Computed values

We ran ωB97X-D3(BJ) on gaseous ScF (name: scandium monofluoride) and found that its energy of zero-point vibrations is 0.043 eV and its harmonic vibrational frequency is 690 1/cm.

We ran rev-vdW-DF2//r2SCAN+rVV10 on Si(110) with one H on every top Si atom after H→Br exchange of 4.8 per nm² (in-plane supercell area: 1.25 nm2) (remark: r2SCAN+rVV10 missed its lab check on level shifts) and found that its E_vac(modified) − E_vac(unmodified), each relative to the potential deep in the slab is 0.68 eV.

We ran HSE06 on a W dopant on a Hf site in baddeleyite-type hafnium oxide (charge -1, spin 3/2, about C1 symmetry, nucleus: O with 3 Hf at 2.12 to 2.26 Å and 1 W at 2.22 Å, 2.22 Å from the atom with the most spin) and found that its site-projected net spin of p character (PAW sphere) is 0.018 electrons.

We ran r2SCAN+rVV10 on the reaction N-H* + HfBr4 → N-HfBr3* + HBr (first ligand exchange) on β-Si3N4 (0001) surface with NH2 and NH densities of 6.0 and 6.0 nm⁻², respectively (1.50 nm² simulation cell) and found that its ΔE_ZPE of the TS with respect to the separated reactants is 0.00 eV and its change in the reaction energy on including ZPE, for separated reactants going to separated products is -0.17 eV.

When gaseous SiF3(iPr-amd) (iPr-amd: N,N'-diisopropylacetamidinato) is calculated with PBE0-D3(BJ), the molecular dipole is 6.50 D, the highest occupied molecular orbital (HOMO) energy is -6.82 eV, the theoretical ΔE_HOMO-LUMO is 6.25 eV, the zero-point vibrational energy (ZPVE) is 670.6 kJ mol⁻¹, the standard entropy S° at 298 K is 547 J/(mol K) and the harmonic ν̃ of the most intense IR band is 1541 1/cm.

We ran LAK on r2SCAN geometries on a Zn atom (bonded to 4 O; 3.89 Å from the defect) at an O vacancy holding one H (charge +1; as H on metal; the missing O was bonded to 3 In and 1 Zn; nearest metals Zn at 1.8 Å, In at 2.1 Å, In at 2.3 Å, In at 2.6 Å and In at 3.4 Å) in amorphous indium-zinc oxide (2:1 In:Zn) (remark: such values missed their lab check; a learned potential made the glass) and found that its nuclear quadrupole coupling constant C_Q of ⁶⁷Zn is -17.7 MHz.

When the reactant complex of the gas-phase ligand exchange RuCp2 + AlCl3 → RuCpCl + AlCpCl2 (S = 0) is calculated with ωB97X-D3(BJ), the distance between the Ru and C atoms whose bond is broken in the reaction is 2.15 Å, the Ru–C Mayer BO (bond cleaved in the reaction) is 2.28, the distance between the Al and Cl atoms whose bond is broken in the reaction is 2.10 Å, the Al–Cl Mayer BO (bond cleaved in the reaction) is 1.17, the distance between the Ru and Cl atoms that become bonded in the reaction is 5.04 Å and the MBO of the Ru–Cl bond that forms in the reaction is 0.00.

When polar orthorhombic (Pca21) Hf0.5Zr0.5O2 with Mg on 3.12% of the cation sites and compensating vacancies on 1.56% of the O sites (Zr16Hf15MgO63 SQS (one configuration), (111) film strained biaxially by -3%, collective polarization reversal, o-t-o path) is calculated with LDA (remark: the same calculation in r2SCAN+rVV10 missed its lab check; the tetragonal structure is no minimum here, so the path may pass by others; real films switch at far lower fields), the Ec (intrinsic, max. path slope, forward) is 8.2 MV/cm and the homogeneous-switching coercive field from the path's steepest slope, backward is 7.4 MV/cm.

When polar orthorhombic (Pca21) ZrO2 with Si on 6.25% of the cation sites (lattice-matched to the polar phase's (111) plane under -1% biaxial strain, own minimum-energy orientation, cation disorder from a single Zr30Si2O64 SQS) is calculated with LDA (remark: not checked against measurements), the energy referenced to the polar Pca21 film is 0.0 meV per formula unit.

When H2O adsorbed on a full inhibitor layer of butylphosphonic acid (bound by BuPO3H2 + OH* → PC4H10O3* + H2O; 3.4 per nm²) on amorphous SiO2 surface with an OH density of 4.1 nm⁻² (1.45 nm² periodic slab model) is calculated with ωB97M-V//r2SCAN+rVV10 (remark: r2SCAN+rVV10 missed its lab check on layers' densities and losses; one patch of a glass that a learned potential made; the slab has a lower form), the adsorption energy of the intact molecule, negative when bound is -0.81 eV.

We ran LDA + Landauer transport on the bcc Mo(110) / 45.5 O atoms per nm² / hcp Ru(0001) junction (lower crystal first, 14:15 ratio of surface cells, max. strain 1.4%, 11° between close-packed directions of adjacent crystals) (remark: the same calculation in r2SCAN missed its lab check on sharp joins of pure metals; an idealized interface; its magnetic state is unsure; a lower structure may exist) and found that its resistance–area product (RA) is 6.37 fΩ m², its mean electron reflectivity seen from the lower Mo is 88.6 %, its average reflection probability R for electrons incident from the upper Ru side is 91.5 % and its Landauer G/A is 0.1413 ×10¹⁵ S/m².

When adsorbed Si2H6 + adsorbed I → adsorbed SiH3SiH2 + adsorbed HI on Si-terminated NbSi2(10-12) is calculated with r2SCAN+rVV10//rev-vdW-DF2 (remark: not checked against measurements), the ΔE of reaction with adsorbates at infinite separation is 0.75 eV.